DFT results

Calculations on a surface Co atom (bonded to 9 Co, and to O of the adsorbate; 0.1 Å above the adsorbate-free surface's top heavy atom; one of 6 alike) beside reacted O2 (split into 2 × O (on Co)) on pristine Co(0001) (areal coverage of 1.19 per square nanometer) with PBEsol ΔSCF on r²SCAN+rVV10 geometries (remark: other products may be lower; about the mean of a spin-split line) yield a core-level Co 2p3/2 binding-energy shift (relative to the substrate's own line) of 0.02 eV.